With rev-vdW-DF2//r²SCAN+rVV10, we obtain for the reaction [C4H9S]* + Ru(acac)2(CO)2 → acac* + [C4H9S]Ru(acac)(CO)2 (Ru(acac)2(CO)2 = bis(acetylacetonato)dicarbonylruthenium) at a full inhibitor layer of butanethiol (bound by BuSH → C4H9S* + ½ H2; 6.1 per nm²), less one molecule per cell, on bare Cu(111) (1.48 nm² cell) (remark: not checked against measurements; a lower path may exist; a surface atom is drawn up, over an unknown barrier; an inhibitor lifts off the surface, over an unknown barrier; from a constrained structure, not a true saddle) an energy of the transition state with respect to the separated reactants of 3.78 eV and a reaction barrier from the adsorbed state of 4.57 eV.